First-principles data

DFT (LDA) run on LaRuGe (#129), neutral H at an interstitial site (H_i), 24-atom supercell, elemental reference states (remark: doubtful: it includes the strain energy of another functional's geometry) finished: E_form = -0.80 eV
DFT-HSE06 run on La5InTe4 (#87), neutral Te-site vacancy (V_Te), 30-atom supercell, elemental reference states (remark: doubtful: it includes the strain energy of another functional's geometry) finished: E_form = 4.42 eV
HSEsol run on Ru2Al3 (#139), Co replacing Ru (Co_Ru), site fraction 1/10 finished: DOS within ~0.4 eV of EF = 0.184 states/eV per atom
DFT-PBEsol run on CaRhZn (#62) finished: V/N = 18.6 Å3/atom
DFT-HSE06 run on SnGeAs4Te8 (#12) finished: calculated E_gap = 0.40 eV
DFT-HSE06 run on NbIr4Al5 (110) surface (#123), film thickness 4.2 Å finished: DOS within ~0.2 eV of EF = 0.321 states/eV per atom
DFT-PBEsol run on Na2ZrTeO6 (#148), In replacing Zr (In_Zr), site fraction 1/4 (remark: doubtful: the moment doesn't fit the electron count, so bands are partly filled on this k-mesh) finished: M_tot per cell = 0.839 Bohr magnetons, largest local spin magnetic moment μ_spin = 0.054 Bohr magnetons
DFT-HSE06 run on Mg4Cu2Zn (R-3m), (0001) surface, 21.1 Å film finished: calculated E_gap = 0.00 eV
HSE06+D3 run on HfS3 (hafnium trisulphide) (#11) finished: calculated widest band gap in the vicinity of the Fermi level = 1.925 eV, calculated electronic gap between occupied and empty levels = 1.925 eV; vs measured: optical gap 1.95 eV (ZrSe3 type, diffuse reflectance spectroscopy)
DFT-r2SCAN run on AgCu2Al2 (100) surface (#127), film thickness 3.6 Å finished: workfunction = 4.08 eV
DFT-PBEsol run on Zn3Al (11-20) surface (#166), film thickness 5.6 Å finished: surface energy σ = 0.93 J/m²
r2SCAN+rVV10 run on TiTaWRu (P4mm), (110) surface, 4.4 Å film finished: DOS within ~0.2 eV of EF = 1.177 states/eV per atom
DFT-r2SCAN run on TiV3O8 (#71) finished: DOS within ~0.4 eV of EF = 0.440 states/eV per atom, electron spin polarization in an energy window around EF = 99.79 %, largest local spin magnetic moment μ_spin = 1.082 Bohr magnetons, alloy formation enthalpy from the P42/mnm parent compounds VO2 and TiO2 = 21.20 meV atom⁻¹
DFT-HSE06 run on CoPd2 (#12) finished: calculated E_gap = 0.00 eV
rVV10 run on rock salt lead polonide finished: calculated Eg^dir = 0.331 eV
DFT-r2SCAN run on Mo2WPt12 (#87) finished: V/N = 15.2 Å3/atom
EAM (force field) run on Co2PdNi2 (110) surface (#139), film thickness 5.4 Å finished: surface energy σ = 1.83 J/m²
PBEsol+U run on Zn2HfSiO6 (R3) finished: calculated E_gap = 3.59 eV
DFT-r2SCAN run on RhNbSe2Te2 (#6), Sb replacing Se (Sb_Se) (next to 2 Nb and 1 Rh), site fraction 1/8 finished: DOS within ~0.4 eV of EF = 0.253 states/eV per atom
DFT-PBEsol run on Rb2AgBiCl6 (rubidium silver bismuth chloride) (#87), Se replacing Cl (Se_Cl) (4-fold site), site fraction 1/18 finished: energy of substitution = 2.33 eV
DFT-HSE06 run on CoPt4, (10-11) film, about 7 Å thick ({733} on the underlying cubic axes), with Ir for the outermost Pt finished: DOS within ~0.2 eV of EF = 0.513 states/eV per atom, electron spin polarization in an energy window around EF = -18.13 %, largest local spin magnetic moment μ_spin = 2.376 Bohr magnetons
DFT-r2SCAN run on GaAl4P2As3 (#44) finished: a-axis lattice constant = 3.955 angstrom, lattice constant b = 3.955 angstrom, unit-cell edge length c = 27.93 angstrom
DFT-r2SCAN run on MoRuGe4 (010) surface (#11), film thickness 7.0 Å finished: DOS within ~0.2 eV of EF = 0.351 states/eV per atom
DFT-r2SCAN run on IrRhNi2 (#119), Pd replacing Ir (Pd_Ir), site fraction 1/9 finished: a-axis lattice constant = 3.623 angstrom, unit-cell edge length c = 7.476 angstrom, average distance from the impurity site to the 12 nearest atoms = 2.614 angstrom, per-atom volume change ΔV/V0 = 0.201 %